Simulation summary

LaPd2Ga (space group P6_3/mmc), (10-10) slab, 3.8 Å film; DFT (r2SCAN); electron work function: 3.14 eV
Mg2TiSiN4 (space group Pmn21), P substituting for N (site 1 of 3), 1 in 16; SCAN (remark: doubtful: it includes the strain energy of another functional's geometry); energy of substitution: 3.58 eV
TiWCo4 (space group P-6m2), neutral Co vacancy (site 2 of 3), 36-atom cell, from the pure elements; DFT (r2SCAN) (remark: doubtful: it includes the strain energy of another functional's geometry); E_f: 1.29 eV
TiSnPt2Se8 (space group P3m1), neutral v_Se (site 1 of 8), 36-atom cell, from the pure elements; BEEF-vdW (remark: doubtful: it includes the strain energy of another functional's geometry); E_f: 1.71 eV
PdSi3P4 (space group I-42m), Ge_Si (site 2 of 2), 1 in 12; DFT (r2SCAN); a-axis lattice constant: 5.276 angstrom; c-axis lattice parameter: 10.54 angstrom; average nearest-neighbor distance at the 4-coordinate dopant site: 2.359 angstrom; relative change in mean atomic volume: 0.733 %
GaAlPSb (space group Cm), (0 1 0) slab, 4.1 Å film; HISS; ionization energy: 6.03 eV
Ba2ZrSnO6 (space group Fm-3m), Bi_Sn, 1 in 4; DFT (r2SCAN); energy of substitution: 3.58 eV
Sn3S4Se2 (space group C2/m), nanosheet, 1 layer; rev-vdW-DF2; CBM depth below vacuum: 5.44 eV
Y2ScN3 (space group Immm); DFT (r2SCAN); a-axis lattice constant: 3.367 angstrom; unit-cell parameter b: 4.789 angstrom; c-axis lattice parameter: 10.12 angstrom
La4CoBi2 (space group I4/mmm), (1 0 0) slab, 5.0 Å film; HISS; electron work function: 2.85 eV
Cu2HfSSe2 (space group P-1), neutral S_Se (6-fold site), 24-atom cell, from the pure elements; DFT (r2SCAN); E_f: -0.23 eV
Hf2Se3 (space group Cc); DFT (r2SCAN); a-axis lattice constant: 11.17 angstrom; unit-cell parameter b: 6.446 angstrom; c-axis lattice parameter: 13.08 angstrom